Task: estimate the PET-OMat-S (machine-learned potential) result for GaInN2Sc4 in P-6m2, hexagonal.
Answer: incompressibility 94 GPa

Q: What does GGA-PBEsol give for PtScZn in P-62m, hexagonal?
A: The incompressibility is 129 GPa.

Task: estimate the PET-OMat-S (machine-learned potential) result for ordered HgSe0.75Te0.25 in R3m, rhombohedral.
Answer: incompressibility 38 GPa

Q: What does GGA-PBEsol give for Al5AsNP3 in Imm2, orthorhombic?
A: The incompressibility is 95 GPa.

Q: What does GGA-PBEsol give for Mg2NiCu in P4/mmm?
A: The incompressibility is 86 GPa.

Task: estimate the GGA-PBEsol result for Al2F9Sc in P-3m1, trigonal.
Answer: incompressibility 115 GPa

Task: estimate the GGA-PBEsol result for Au3SbSeTe3 in R3m.
Answer: incompressibility 58 GPa

Q: What does GGA-PBEsol give for ScRhIr2 in P4/mmm?
A: The incompressibility is 252 GPa.

Task: estimate the GGA-PBEsol result for CsGaSe2 in C2/c.
Answer: incompressibility 14 GPa

Q: What does GGA-PBEsol give for AgCs2I in P4/mmm, tetragonal?
A: The incompressibility is 11 GPa.

Task: estimate the GGA-PBEsol result for HgKPSr in F-43m, cubic.
Answer: incompressibility 34 GPa

Q: What does GGA-PBEsol give for Au2HPS4 in P1, triclinic?
A: The incompressibility is 8 GPa.

Task: estimate the GGA-PBEsol result for NNi6Zn2 in P4/mmm, tetragonal.
Answer: incompressibility 206 GPa

Task: estimate the GGA-PBEsol result for ordered Ge0.75Si0.25 in R3m, rhombohedral.
Answer: incompressibility 74 GPa

Q: What does PET-OMat-S (machine-learned potential) give for C3N6Y2 in C2/m, monoclinic?
A: The incompressibility is 98 GPa.

Q: What does GGA-PBEsol give for Si4TaTi2W in Pmm2, orthorhombic?
A: The incompressibility is 177 GPa.